Simulation summary

Within PET-OMat-S (machine-learned potential), orthorhombic Zr3MoN6 [No. 36] is found to have a mean atomic volume of 12.6 A^3/atom. Within DFT-PBEsol, orthorhombic MgHgZnTe3 [No. 44] is found to have a lattice constant a of 4.466 Å, a lattice constant b of 4.485 Å, a unit-cell edge length c of 19.10 Å, a mass per unit volume of 5.843 g/cm^3, a mean nearest-neighbor separation of 2.719 Å and a mean interatomic distance between mercury and its 4 nearest neighbouring atoms of 2.806 Å. The (11-20) face of hexagonal Mn2Co2SiGe [No. 187] (7.9 Å thick layer) was studied in DFT (LDA), where its magnetic moment per atom equals 0.94 μB/atom. Sn at the In position (Sn_In) in cubic In3Te4 [No. 215] (1 of 12 replaced) was studied in DFT-PBEsol, where its N(E) within ~0.4 eV of E_F equals 0.437 states/eV per atom. trigonal K2CuIrH6 [No. 164] was studied in DFT (LDA), where its CBM effective mass equals 0.71 m_0. Within DFT-r2SCAN, a neutral S antisite on the Te site (S_Te) (site 1 of 3) in orthorhombic Cd6STe5 [No. 21] (pure-element reservoirs, 24-atom supercell) is found to have a formation energy E_f of -0.24 eV. Sb at the Ta position (Sb_Ta) in tetragonal Ta2Co [No. 140] (1 of 16 replaced) was studied in DFT-r2SCAN, where its lattice constant a equals 6.096 Å, its unit-cell edge length c equals 4.973 Å, its average distance from the dopant site to its 15 nearest neighbors equals 3.009 Å and its volumetric strain based on volume per atom equals 0.704 %. A neutral Au vacancy (8-fold site) in BaAu4In6 [P-6m2] (33-atom cell) was studied in SOGGA, where its N(E) within ~0.4 eV of E_F equals 0.384 states/eV per atom. Within DFT-r2SCAN, a neutral missing S atom (v_S) (site 2 of 3) in 6H-ZnS [No. 186] (supercell of 36 atoms) is found to have an avg. 1NN radial relaxation around the defect (+ outward, − inward) of -0.259 Å and a largest atomic shift in the host crystal of 0.510 Å. Within r2SCAN+SOC, the (010) face of monoclinic La3NPBi [No. 11] (6.5 Å thick layer) is found to have an electron affinity χ of 2.23 eV. Within BEEF-vdW, Ba6PdN [C2/m] is found to have a N(E) within ~0.4 eV of E_F of 1.052 states/eV per atom. Within MS-B86bl, a neutral Zr antisite on the Ni site (Zr_Ni) (5-fold site) in tetragonal Zr2PtNi3Si4 [No. 115] (supercell of 40 atoms) is found to have a N(E) within ~0.4 eV of E_F of 0.512 states/eV per atom. Within DFT-r2SCAN, Na at the Si position (Na_Si) in trigonal TaSi2 [No. 151] (1 of 18 replaced) is found to have a lattice constant a of 4.804 Å, a unit-cell edge length c of 6.623 Å, an average distance from the dopant site to its 14 nearest neighbors of 2.884 Å and a volumetric strain based on volume per atom of 2.081 %. Within rMS-RPBEl, the (110) face of tetragonal Al2CS [No. 122] (7.1 Å thick layer) (remark: doubtful: it includes the strain energy of another functional's geometry) is found to have a surface energy of 1.43 J m-2. monoclinic Sc6Te2Se [No. 12] was studied in DFT-PBEsol (remark: without LO-TO splitting), where its highest optical phonon frequency at Γ equals 296 cm^-1. Within HISS, trigonal Ca3Mg2Au3 [No. 162] is found to have a N(E) within ~0.4 eV of E_F of 0.428 states/eV per atom.